Task: estimate the DFT-r2SCAN result for antisite As on the Ga sublattice neighboring a Si substitutional on Ga (As(Ga)–Si(Ga)) in zinc-blende GaAs (charge +1, Cs symmetry, local vibrational mode: the 3rd highest of 3) (remark: the cell may be too small).
Answer: isotopic shift Δν in the harmonic approximation (³⁰Si relative to ²⁸Si at the Si atom of the defect) -10.0 cm^-1

Task: estimate the DFT-r2SCAN result for S on N's site next to a vacancy of Ga in wurtzite GaN (P63mc) (charge -2, Cs symmetry, local vibrational mode: the 3rd highest of 4, in a phonon gap) (remark: its lab check passed, but had no case like this).
Answer: harmonic isotope shift for ³²S → ³⁴S at the S atom of the defect -5.3 cm^-1